DFT results

Q: What does DFT-r2SCAN give for tetragonal MgHgSi$_2$As$_4$ (#82)?
A: The magnetic moment is 0.00 μB per atom.

Task: estimate the r2SCAN+rVV10 result for Sr5Bi2Te2S6 (P-3m1).
Answer: magnetic moment 0.00 μB per atom